Q: What does HSE06 give for Cl6 Cs2 K1 Sm1 (space group Fm-3m) (remark: 4f levels left out)?
A: The computed direct gap E<sub>g</sub>^dir is 6.54 eV.